Calculated properties

CaLaRu2Sn2 in No. 99, +4.5% equibiaxial strain in (001) | DFT (r2SCAN) | lowest zone-center optical phonon frequency (negative if imaginary) 68.67 cm⁻¹
Ti3N2O3 in Cmcm | DFT (r2SCAN) | lowest zone-center optical phonon frequency (negative if imaginary) 128.0 cm⁻¹ | average ε_∞ 7.724 | isotropically averaged refractive index n(λ → ∞) 2.779